Simulation summary

Q: What does GGA-PBEsol give for V(Ga)^{0} in ordered Sc0.5Ga0.5N (R-3m, #166) (28-atom simulation cell, with respect to the elemental phases)?
A: The formation energy E_f is 5.6 eV.

Q: What does PET-OMat-S (machine-learned potential) give for a neutral Si vacancy (6-fold site) in NbReSi (P31m) (27-atom cell, from the pure elements)?
A: The formation energy E_f is 1.7 eV.

Task: estimate the GLLB-SC result for a 2D slab of WMoSe2Te2 (Pm, #6) (1-layer).
Answer: computed band gap Eg 1.9 eV

Task: estimate the SCAN result for monoclinic InGaO3 (remark: doubtful: it includes the strain energy of another functional's geometry).
Answer: formation energy from the elements -2.0 eV per atom